ωB97X-D3(BJ) predicts that the gas-phase ligand exchange Mo((CH3)3CN)2Cl2 + AlH3 → MoH((CH3)3CN)2Cl + AlH2Cl has a S(TS) − ΣS(isolated starting reactants) at 298 K and 1 bar for step 2 of 2 on the singlet path of -174.5 J/(mol K) and a zero-point part of the activation enthalpy with respect to the separated reactants in step 2 of the 2-step singlet mechanism of 13.6 kJ mol⁻¹.
ωB97X-D3(BJ) predicts that the gas-phase reaction Mo(N(CH3)2)4 + cyclo[OSiH2OSiH2] → Mo(OSiH2OSiH2N(CH3)2)(N(CH3)2)3 (second reactant: a molecular model of a siloxane ring of two Si; surface modeled: silica) has a S(TS) − ΣS(isolated starting reactants) at 298 K and 1 bar for step 2 of 2 on the singlet path of -203.1 J/(mol K) and a zero-point part of the activation enthalpy with respect to the separated reactants in step 2 of the 2-step singlet mechanism of 14.8 kJ mol⁻¹.
ωB97X-D3(BJ) gives the oxidative addition reaction W(CO)5 + HBr → WHBr(CO)5 in the gas phase a S(TS) − ΣS(isolated starting reactants) at 298 K and 1 bar for step 1 of 2 on the singlet path of -136.3 J/(mol K) and a zero-point part of the activation enthalpy with respect to the separated reactants in step 1 of the 2-step singlet mechanism of -1.8 kJ mol⁻¹.